First-principles data

Within r2SCAN with half a core hole, an O atom (neighbours Ga at 1.90 Å (which has 4 O), Zn at 2.04 Å (5 O), Zn at 2.12 Å (5 O), In at 2.17 Å (6 O)) in amorphous-phase InGaZnO<sub>4</sub> (non-defective cell, melt-quench realization 5, spectrum broadened by 1 eV, photon energies calibrated using the experimental ZnO peak) (remark: not checked against measurements; a learned potential made the glass) is found to have an O K-edge σ<sub>abs</sub> at peak 1 of 3 of 1.31 Mb, a peak absorption cross section at the oxygen K edge (2nd peak out of 3) of 1.01 Mb and a peak absorption cross section σ<sub>peak</sub> at the oxygen K edge (3rd peak out of 3) of 0.86 Mb.